DFT results

compound, symmetry, method, result, measured
HoI2Br, C2/m, r²SCAN+rVV10 shifted to the HSE06 gap, principal refractive index at 589 nm (axis inclined 42° to c) 2.04; index of refraction for b-polarized light (589 nm) 2.07; principal refractive index at 589 nm (23° from a) 2.13, -
Cs2LaUSe4, P2/m, r²SCAN+rVV10 shifted to the HSE06 gap, index of refraction for b-polarized light (589 nm) 1.98; principal refractive index at 589 nm (4° from a) 2.13; refractive index at 589 nm nearly normal to the ab plane 2.27, -
C14H16F3NO2, P-1, r²SCAN+rVV10 shifted to the HSE06 gap, index of refraction at 589 nm along a principal axis tilted 8° from b 1.59; principal refractive index at 589 nm (15° from a) 1.71; principal refractive index at 589 nm (axis inclined 34° to c) 1.75, -
AcTcO4Br, C2/m, r²SCAN shifted to the HSE06 gap, index of refraction for b-polarized light (589 nm) 1.87; principal refractive index at 589 nm (3° from a) 2.03; refractive index at 589 nm nearly normal to the ab plane 2.05, -
RaBe2As2, I4/mmm, r²SCAN shifted to the HSE06 gap, "real part of the refractive index at 589 nm with the electric field perpendicular to c 3.24; n (E ∥ c, λ = 589 nm) 3.47", -
AgInS2, Pna2_1, r²SCAN shifted to the HSE06 gap, "refractive index n_a at 589 nm 2.61; index of refraction for b-polarized light (589 nm) 2.65; n (E ∥ c, λ = 589 nm) 2.68", "AgInS2 (chalcopyrite, I-42d): refractive index 2.5"
Tl2BaCeF8, Pmmm, r²SCAN shifted to the HSE06 gap, "refractive index n_a at 589 nm 1.88; index of refraction for b-polarized light (589 nm) 2.02; n (E ∥ c, λ = 589 nm) 1.90", -
FeInCrF6, C2, r²SCAN+U shifted to the HSE06 gap, "n (E ∥ c, λ = 589 nm) 1.68; refractive index n_a at 589 nm 1.69; index of refraction for b-polarized light (589 nm) 1.70", -
TiGeTe6, C2/m, r²SCAN+rVV10 shifted to the HSE06 gap, index of refraction for b-polarized light (589 nm) 3.33; principal refractive index at 589 nm (axis inclined 14° to c) 4.62; principal refractive index at 589 nm (28° from a) 4.18, -
K2TlBiCl6, R3, r²SCAN+rVV10 shifted to the HSE06 gap, "real part of the refractive index at 589 nm with the electric field perpendicular to c 1.91; n (E ∥ c, λ = 589 nm) 1.90", -
C8H5ClN2O2, P2_1/c, r²SCAN+rVV10 shifted to the HSE06 gap, principal refractive index at 589 nm (16° from a) 1.62; index of refraction for b-polarized light (589 nm) 2.06; principal refractive index at 589 nm (axis inclined 20° to c) 2.23, -
RbPtPaTe3, Cmcm, r²SCAN+rVV10 shifted to the HSE06 gap, "refractive index n_a at 589 nm 3.46; index of refraction for b-polarized light (589 nm) 2.73; n (E ∥ c, λ = 589 nm) 3.02", -